Simulation summary

formula & symmetry & case & theory & remark & result \\
\hline
Ba5Se2S2Te & Cm & - & r²SCAN & - & alloy formation enthalpy from the I4/m parent compounds Ba$_5$Se$_4$Te and Ba$_5$S$_4$Te 3.593 meV/atom \\
PtNiGe2 & P21/m & (010) surface, 3.6 Å film & GGA-PBEsol & doubtful & average DOS within approximately ±0.2 eV of the Fermi level 0.531 states/eV per atom \\